Compound  Case  Method  Remark  Shortest Zr–Al interatomic distance involving the solute [Å]  Shortest Zr–Cu interatomic distance involving the solute [Å]  Volume of the Voronoi polyhedron around the Zr solute [Å³]
substitutional Zr on Al sites at the (101)[010] symmetric tilt grain boundary of θ-phase CuAl₂  ground-state solute position, one solute per 0.92 nm² of boundary  r2SCAN  a lower structure of the clean boundary exists  2.81  2.84  18.3